Computed values

1. GaAlAs2 (P-4m2) with C on 12.5% of the Al sites (1.4×10²¹ cm⁻³), ordered alloy, periodic array of neutral dopants, at the undoped r2SCAN lattice, no spin-orbit coupling: r2SCAN (remark: not checked against measurements) fraction of the conduction band edge state on carbon 2.4 %, CB edge exchange splitting (minority spin minus majority spin) 0.014 eV